{"compound": "In4BiSb3", "space_group": "P-43m", "method": "r2SCAN+rVV10", "density [g/cm³]": 6.05, "energy above competing phases [meV/atom]": 2, "cohesive energy [eV/atom]": 2.85, "states at Fermi level [per eV per atom]": 0.00}
{"compound": "Hf3AlC", "space_group": "Cmcm", "method": "r²SCAN", "density [g/cm³]": 11.03, "energy above competing phases [meV/atom]": -10, "cohesive energy [eV/atom]": 6.74, "states at Fermi level [per eV per atom]": 0.48}
{"compound": "Tb2PbN", "space_group": "P63/mmc", "method": "r²SCAN", "density [g/cm³]": 10.43, "energy above competing phases [meV/atom]": 41, "states at Fermi level [per eV per atom]": 0.30}
{"compound": "Ho2Re2C3", "space_group": "C2/m", "method": "GGA-PBEsol", "density [g/cm³]": 12.78, "energy above competing phases [meV/atom]": -32, "states at Fermi level [per eV per atom]": 0.35}
{"compound": "Y2(CN2)3", "space_group": "R-3c", "method": "r²SCAN", "density [g/cm³]": 2.77, "energy above competing phases [meV/atom]": 7, "cohesive energy [eV/atom]": 6.37}
{"compound": "ordered SrZr0.75Ti0.25O3", "space_group": "P-1", "method": "HSE", "density [g/cm³]": 5.39, "energy above competing phases [meV/atom]": 14}
{"compound": "AgCuIn2Te2Se2", "space_group": "C2", "method": "r2SCAN+rVV10", "density [g/cm³]": 5.91, "energy above competing phases [meV/atom]": 26, "cohesive energy [eV/atom]": 3.28}
{"compound": "LaRu2C2", "space_group": "Fddd", "method": "r²SCAN", "density [g/cm³]": 8.59, "energy above competing phases [meV/atom]": 40, "cohesive energy [eV/atom]": 6.55, "states at Fermi level [per eV per atom]": 0.51}